Calculated properties

formula	space group	case	method	remark	energy relative to the I-4 order [meV/atom]
orthorhombic ordered CuSn0.5Si0.5P2	Fmm2	-	N12	doubtful: it includes the strain energy of another functional's geometry	-9.956
CdSnZn2Te4	Fmm2	-	HSE06 hybrid DFT	doubtful: it includes the strain energy of another functional's geometry	14.39
NaAgIn2Se4	Fmm2	-	MS0	doubtful: it includes the strain energy of another functional's geometry	12.69
orthorhombic BeP4Si2Zn	Aem2	-	r2SCAN meta-GGA	-	42.01
tetragonal AgBaO4P	P-421m	-	B3LYP	doubtful: it includes the strain energy of another functional's geometry	62.87
tetragonal ordered Al2SiSe0.5S0.5	I-42m	-	r2SCAN+D3(BJ)	doubtful: it includes the strain energy of another functional's geometry	15.89
orthorhombic ordered Cd0.25Hg0.25Zn0.5S	Fmm2	-	Stillinger-Weber (force field)	-	5.798
Zn2SnGeAs4	Fmm2	-	HSE06 hybrid DFT	doubtful: it includes the strain energy of another functional's geometry	8.851
orthorhombic AgAuGa2Se4	Aem2	-	r2SCAN meta-GGA	-	43.66
Ag2CuNTe4	P-421m	-	HSEsol	doubtful: it includes the strain energy of another functional's geometry	3.644
orthorhombic Ag2MgSnTe4	Fmm2	-	PBEsol+D3(BJ)	doubtful: it includes the strain energy of another functional's geometry	4.615
LiGaSnSe4	Ama2	-	r2SCANh	doubtful: it includes the strain energy of another functional's geometry	75.26
orthorhombic GeLi2S4Zn	Fmm2	-	PBEsol+D3	doubtful: it includes the strain energy of another functional's geometry	18.52
orthorhombic ordered In0.25Ga0.5Al0.25Sb	Ama2	-	PBEsol+D3	doubtful: it includes the strain energy of another functional's geometry	8.750
orthorhombic BeGe2HgP4	Fmm2	-	GGA-PBEsol	-	5.562
NaBaAgHfS4	P-42c	-	HSE06 hybrid DFT	-	5.859
tetragonal BeGe2N4Zn	I-42m	-	HSE06 hybrid DFT	-	-3.932
orthorhombic Ag2CuInS4	Aem2	-	vdW-DF-cx	doubtful: it includes the strain energy of another functional's geometry	5.181
orthorhombic CuGaHg2S4	Fmm2	-	r2SCAN meta-GGA	-	16.62
orthorhombic BInLi2S4	Fmm2	-	RPA@r2SCAN	doubtful: it includes the strain energy of another functional's geometry	25.05
BeAg2GeSe4	Aem2	-	GGA-PBEsol	-	68.66
NaAgTa2N4	C2	C2 order	r2SCAN meta-GGA	-	1.797
LiAgScAlSe4	Ama2	-	optB86b-vdW	doubtful: it includes the strain energy of another functional's geometry	67.70
AgZnNbO4	C2	C2 order	AM05	doubtful: it includes the strain energy of another functional's geometry	-28.14